DFT (r2SCAN) run on ordered Ge₀.₈₇₅Si₀.₁₂₅ (Cm, monoclinic), uniaxial [100] strain of +2.25% finished: ΔE vs. the undeformed cell = 5.198 meV atom⁻¹, axial stress under uniaxial loading (tensile positive) = 3.494 GPa
DFT (r2SCAN) run on Sn (Cmcm), -1.5% biaxial strain in the (001) plane finished: ΔE vs. the undeformed cell = 4.821 meV atom⁻¹, ⟨σ∥⟩ (tension positive) = -1.367 GPa
DFT-PBEsol run on 21H-carborundum, (0001) biaxial strain, ε = +3% finished: ΔE vs. the undeformed cell = 32.32 meV atom⁻¹, ⟨σ∥⟩ (tension positive) = 15.75 GPa
DFT (LDA) run on SrCuMnGe2 (I-4m2), +1% uniaxial strain along [001] finished: ΔE vs. the undeformed cell = 0.484 meV atom⁻¹, axial stress under uniaxial loading (tensile positive) = 0.712 GPa
DFT-PBEsol run on ScBiO₃ (Cc, monoclinic), +1.5% strain along [001], no Poisson relaxation finished: ΔE vs. the undeformed cell = 1.780 meV atom⁻¹, axial stress under uniaxial loading (tensile positive) = 3.206 GPa
MACE-MPA-0 (machine-learned potential) run on CdHg3S2Te2 (R3m), +2% uniaxial strain along [1-100] finished: ΔE vs. the undeformed cell = 1.498 meV atom⁻¹, axial stress under uniaxial loading (tensile positive) = 0.760 GPa
PET-OMAD-S+D3(BJ) (machine-learned potential) run on zircon-type scandium orthovanadate (I4₁/amd, tetragonal), (001) biaxial strain, ε = +2% finished: ΔE vs. the undeformed cell = 7.587 meV atom⁻¹, ⟨σ∥⟩ (tension positive) = 5.120 GPa
r²SCAN+D3(BJ) run on Te₂PtS₆ (C2/m, monoclinic), uniaxial [010] strain of -0.75% finished: ΔE vs. the undeformed cell = 0.468 meV atom⁻¹, axial stress under uniaxial loading (tensile positive) = -0.820 GPa